DFT results

monoclinic yttrium oxyhydroxide | DFT (r2SCAN) | net magnetic moment: 0.00 μB/atom
Ta2WTe in P4/nmm | r2SCAN+rVV10 | net magnetic moment: 0.00 μB/atom
KInTe2 in I4/mcm | hybrid DFT (HSE06) | net magnetic moment: 0.00 μB/atom
Zr12Sn2TcSiO32 in Fmm2 | PBE0 (remark: the magnetic order is undecided) | net magnetic moment: 0.06 μB/atom
Au2AlO2 in P-3m1 | DFT (r2SCAN) | net magnetic moment: 0.00 μB/atom
NiSi3 in P2_1/m | r2SCAN+rVV10 | net magnetic moment: 0.00 μB/atom
La3Y5O12 in Pm | hybrid DFT (HSE06) | net magnetic moment: 0.00 μB/atom
TiW2N4 in P-3m1 | DFT (r2SCAN) (remark: the magnetic order is undecided) | net magnetic moment: 0.08 μB/atom
Sc5GeTa18S36 in P321 | r2SCAN+rVV10 | net magnetic moment: 0.00 μB/atom
Y5Ir13 in P-6m2 | DFT (r2SCAN) | net magnetic moment: 0.00 μB/atom
Sb2P9 in C2/c | vdW-DF3-opt2 | net magnetic moment: 0.00 μB/atom
K6MgSi8 in Pa-3 | hybrid DFT (HSE06) | net magnetic moment: 0.00 μB/atom
PbGe7O16 in P2 | hybrid DFT (HSE06) | net magnetic moment: 0.00 μB/atom
Mg2Hf3 in P-3m1 | DFT-PBEsol | net magnetic moment: 0.00 μB/atom
LiMgAlP2 in P2_1/c | DFT (r2SCAN) | net magnetic moment: 0.00 μB/atom
MoRe7Al4 in Cm | DFT (r2SCAN) | net magnetic moment: 0.00 μB/atom
Y4Mg3Si2 in P2/m | DFT (r2SCAN) | net magnetic moment: 0.00 μB/atom
Cu4Ge3O8(AsO4) in Pmm2 | DFT (r2SCAN) | net magnetic moment: 0.00 μB/atom
Cs3Bi2Ta3O12 in R-3m | DFT (r2SCAN) | net magnetic moment: 0.00 μB/atom
Ba2LaIn4B4N4 in R3m | DFT (r2SCAN) (remark: the magnetic order is undecided) | net magnetic moment: 0.06 μB/atom
Hf2Mo3N6 in P6_3/mcm | DFT (r2SCAN) | net magnetic moment: 0.00 μB/atom
HgTe2O5 in Pbcn | DFT (r2SCAN) | net magnetic moment: 0.00 μB/atom
TlTaNb12O33 in Pmmm | DFT (r2SCAN) | net magnetic moment: 0.00 μB/atom
TlPrTe2 in R-3m | r2SCAN+rVV10 (remark: 4f moments left out) | net magnetic moment: 0.00 μB/atom
NaGaTe2 in I4/mcm | hybrid DFT (HSE06) | net magnetic moment: 0.00 μB/atom
Cu29Se16 in P-1 | DFT (r2SCAN) | net magnetic moment: 0.00 μB/atom
Nb2Ni5Cu in P4/mmm | DFT (r2SCAN) | net magnetic moment: 0.00 μB/atom
TlNbO3 (thallium niobate) in P2_1/c | r2SCAN+rVV10 | net magnetic moment: 0.00 μB/atom
AgCu2Ga3O6 in P-3m1 | hybrid DFT (HSE06) | net magnetic moment: 0.00 μB/atom
Na2SnS3 in C2/m | r2SCAN+rVV10 | net magnetic moment: 0.00 μB/atom
Ca5Ge2HI in I4/mcm | DFT (r2SCAN) | net magnetic moment: 0.00 μB/atom
Li2Be7Nb2O11 in P3m1 | DFT (r2SCAN) | net magnetic moment: 0.00 μB/atom